- Ti-on-Si substitutional center near the interface of SiO₂ with the polar basal planes of 4H-SiC, 1.3 Å into the amorphous SiO2 from interface 2, the C face, (000-1), of 4H-SiC against SiO2, at a site bonded to 1 C + 3 O: HSE06 (remark: one site in one model) net spin moment (charge state 0) 0.00 μB, length of the Ti atom's shortest bond, to O (charge state 0) 1.743 Å, intrinsic atomic orbital (IAO) charge of the Ti atom (charge state 0) 1.45 e
- amorphous In-Ga-Zn oxide (In:Ga:Zn = 4:1:1), O atom (bonded to 3 In; 3.11 Å from the defect) at an O vacancy holding one H (charge +1; as H on metal; the missing O was bonded to 4 In; nearest metals In at 2.1 Å, In at 2.2 Å, In at 2.3 Å, In at 2.8 Å and In at 3.8 Å): LAK on r2SCAN geometries (remark: such values missed their lab check; a learned potential made the glass) quadrupole coupling C_Q of ¹⁷O 4.06 MHz
- (111) surface of germanium with one H atop every top-layer Ge atom, etch step (*Ge)Ge(OH)3 + H(g) → *Ge• + GeH(OH)3(g) (H• breaking the last Ge-Ge back bond), surface unit cell of 1.25 nm²: r2SCAN+rVV10 zero-point correction to the reaction energy (from the separated reactants to the separated products) 0.19 eV
- the aqueous cleavage of the Si-C bond of SiF3-C6H5 (a cluster model of a low-k film, as made or after a plasma) by OH⁻, 3 further explicit waters, etchant at 1 mol/L, associative path: ωB97M-V/SMD//B3LYP-D4 (remark: this method missed its lab check) Gibbs energy of the first intermediate relative to the separated reactants (adduct, 25 °C) -66.3 kJ/mol, Gibbs energy of the second transition state relative to the separated reactants (Si-O forms, 25 °C) -27.6 kJ/mol, Gibbs energy of the second intermediate relative to the separated reactants (adduct, 25 °C) -27.9 kJ/mol, Gibbs energy of the third transition state relative to the separated reactants (Si-C breaks and H transfer, 25 °C) 65.6 kJ/mol, Gibbs energy of the product complex relative to the separated reactants (25 °C) -166.0 kJ/mol
- Si-Si bond cleavage in Si(OH)₃-SiH₂SiH₃ (a cluster model of silicon) by F⁻ in aqueous solution, 3 extra explicit H2O, [etchant] = 1 M, associative pathway: B3LYP-D4/C-PCM (remark: this method missed its lab check) Gibbs energy rise at 25 °C (between the two points that set ωB97M-V's barrier) 51.6 kJ/mol
- amorphous oxide of Ga and Zn in the atomic ratio 2:1, Ga atom (bonded to 4 O; 3.96 Å from the defect) at interstitial H (charge -1; as H on metal; nearest metals Ga at 1.6 Å, Zn at 1.8 Å, Ga at 3.0 Å, Ga at 3.1 Å and Ga at 3.2 Å): r²SCAN (remark: such values missed their lab check; a learned potential made the glass; usually not the lowest form at this charge; includes a lasting rearrangement of the glass) quadrupole coupling C_Q of ⁷¹Ga 17.8 MHz, field-gradient asymmetry η 0.37
- clean Ru(0001), band of the symmetric Ru-Si stretch of SiH bonded to three Ru (one mode per cell) at the reacting site after the step SiH3* → SiH2* + H* (earlier: SiH4 dissociates at its bond to H), 1.0 nm² supercell: r2SCAN+rVV10 (remark: such values missed their lab check in r2SCAN+rVV10; other bonds also changed, which the equation doesn't show; the product may have lower forms) harmonic wavenumber 429 cm-1, harmonic wavenumber with D in place of H 422 cm-1
- diamond cubic Si (Fd3̄m, #227), carbon-zinc pair (Cᵢ–Zn_Si), total magnetic moment 1 μB for q = +1 and 0 μB for q = 0: DD-r2SCAN (remark: it has rearranged away from the named sites; the same atoms are lower as another defect; such barriers missed their lab check, and real ones can be far lower) Marcus capture barrier (electron capture at charge +1) 0.30 eV, classical capture barrier from the configuration-coordinate curves (hole capture at charge 0) 0.02 eV, Marcus capture barrier (hole capture at charge 0) 0.00 eV